DFT results

When the Mn-Pd compound MnPd4 (No. 87) is calculated with r²SCAN, the largest atomic moment is 4.22 μB, the magnetisation is 0.00 T, the size of the spin polarisation at Fermi level is 0.00 % and the lead of parallel spins over the best other order is -38 meV per magnetic atom. We ran r²SCAN on AgSbO3 (silver metaantimonate) (No. 51) and found that its density is 7.06 g/cm³, its energy above competing phases is 40 meV/atom and its cohesive energy is 3.90 eV/atom. We ran r²SCAN on the v(O)[0] defect in KSr15Ir8Ta8O48 (No. 146) (O-rich conditions) and found that its formation energy is 4.38 eV. When LaAl3O6 (C2/c) is calculated with HSE06, the computed band gap is 5.73 eV. We ran RPBE on the (121) facet of Sc-Pt-Au compound ScPtAu8 (No. 83) (remark: on (121)) and found that its barrier to splitting gaseous O2 in RPBE is 0.00 eV. We ran r2SCAN+rVV10 on Pa2SnO6 (protactinium tin oxide) (No. 2) and found that its net magnetic moment is 0.00 μB per atom. When the Y-Ir-In compound Y3IrIn5 (No. 189) is calculated with r²SCAN, the formation energy is -0.70 eV per atom. When BaSr2Fe2N4 (barium strontium iron nitride) (No. 2) is calculated with r²SCAN, the volume is 18.4 Å³ per atom. We ran r²SCAN on Y2BiInO7 (P-1) and found that its density is 6.89 g/cm³, its energy above competing phases is 5 meV/atom and its cohesive energy is 5.50 eV/atom. When CdZnO(OH)F (No. 166) is calculated with HSE06+D3, the computed band gap is 3.08 eV. We ran r2SCAN+rVV10 on the (331) facet of Pt-Cu-Zn compound PtCuZn2 (No. 225) and found that its surface energy is 1.63 J/m². When ZnAl2SiO6 (No. 146) is calculated with r2SCAN+U, the shear modulus is 137 GPa and the Young's modulus is 348 GPa. When CsYAc2Sb2Te2 (No. 166) is calculated with r2SCAN+rVV10, the net magnetic moment is 0.00 μB per atom. When ScZr5ZnSb (scandium zirconium zinc antimonide) (No. 71) is calculated with r²SCAN, the net magnetic moment is 0.00 μB per atom. We ran HSE06 on Lu2YN3 (lutetium yttrium nitride) (No. 71) and found that its computed least direct gap is 1.56 eV and its computed band gap with spin-orbit coupling is 0.90 eV. When Ru3Ta7O20 (ruthenium tantalum oxide) (No. 65) is calculated with r²SCAN, the formation energy is -2.55 eV per atom. When BaHf6N9 (P-1) is calculated with r²SCAN, the shear modulus is 57 GPa and the Young's modulus is 146 GPa. We ran r²SCAN on the Ti-Al compound Ti3Al7 (No. 12) and found that its net magnetic moment is 0.00 μB per atom. We ran r2SCAN+rVV10 on the (100) facet of AgBi2O2(PO4) (No. 4) and found that its surface energy is 0.68 J/m². We ran r²SCAN on ordered Zn5In0.5Ga1.5O8 (No. 10) and found that its net magnetic moment is 0.00 μB per atom. When ordered Sn0.5Ge0.5Te(10-14) surface (No. 160) is calculated with r²SCAN, the surface energy is 0.19 J/m². We ran r²SCAN on the (110) facet of K2InNbO5 (potassium indium niobium oxide) (No. 46) (remark: may be polar) and found that its surface energy is 0.61 J/m². We ran r²SCAN on IrCu3 (I4/mmm) and found that its formation energy is 0.14 eV per atom. We ran r2SCAN+U, at the ground state's structure on YAM (yttrium aluminium monoclinic) and found that its estimated depth of Ce³⁺'s 5d level below the conduction band is 0.34 eV.